DFT results

## Au2InGa2, (0001) film, about 13 Å thick (on the ordered crystal's own axes), with Sn for the outermost Ga
DFT-PBEsol results
density of states within about 0.2 eV of the Fermi level: 0.555 states/eV per atom

## MnP-type PdGe [Pnma], (001) surface, 9.3 Å film
DFT-PBEsol results
density of states within about 0.2 eV of the Fermi level: 0.488 states/eV per atom

## Ru, (0001) film, about 13 Å thick, with Pd for the outermost Ru
DFT-r2SCAN results
density of states within about 0.2 eV of the Fermi level: 1.007 states/eV per atom

## LuS, (001) film, approx. thickness 11 Å, Sc instead of the outermost Lu
DFT-PBE results
density of states within about 0.2 eV of the Fermi level: 0.607 states/eV per atom